{"formula": "CuAu2SiTe4", "sg": "#82", "xc": "HSE06", "computed energy gap [eV]": 0.00}
{"formula": "Co2FeLa", "sg": "#166", "xc": "r²SCAN", "lowest optical-branch frequency at the BZ center (negative for an imaginary mode) [cm⁻¹]": 82.33}
{"formula": "Ba2SrNa", "sg": "Pmmm", "xc": "HSE06", "remark": "doubtful: it relaxed to a cell whose proportions differ from the given one's by over 8%", "near-Fermi-level density of states (DOS, window half-width ≈ 0.2 eV) [states/eV per atom]": 0.816, "Fermi velocity averaged over the Fermi surface [10⁵ m/s]": 4.100}
{"formula": "Ir2LaB2N", "sg": "#139", "case": "ε_[001] = -0.8%, uniaxial", "xc": "SCAN+rVV10", "near-Fermi-level density of states (DOS, window half-width ≈ 0.2 eV) [states/eV per atom]": 0.171, "E_strain [meV per atom]": 0.642, "axial stress under uniaxial loading (tensile positive) [GPa]": -2.134}
{"formula": "InZn2PN4", "sg": "#82", "xc": "PBEsol", "static dielectric constant κ": 11.4}
{"formula": "ZnHgMgS3", "sg": "#156", "xc": "PBEsol", "formation energy from the elements [eV atom⁻¹]": -0.77}
{"formula": "SnMgAg2S3Se", "sg": "#8", "xc": "PET-OMAD-S+D3(BJ) (machine-learned potential)", "remark": "without LO-TO splitting", "highest-frequency Γ mode without LO–TO splitting [cm⁻¹]": 355}
{"formula": "MgZn3S4", "sg": "R3m", "xc": "r2SCAN+D3(BJ)", "volume per atom [Å³ per atom]": 20.0}